Calculated properties

transition-state theory on optB88-vdW//r²SCAN+rVV10 predicts that HfCl4 adsorbed on a full inhibitor layer of trimethoxy(propyl)silane (bound by Si(nPr)(OMe)3 + H* → SiC5H13O2* + CH4O; 2.8 per nm²) on a-SiO₂ with an OH site density of 4.1 sites/nm² (1.45 nm² supercell, gas pressure 10 Pa) (remark: not checked against measurements; one patch of a glass that a learned potential made; the slab has a lower form; with estimated vibrations) has a log10 of the equilibrium fractional coverage by the intact molecule, ignoring reactions (250 °C) of -5.1.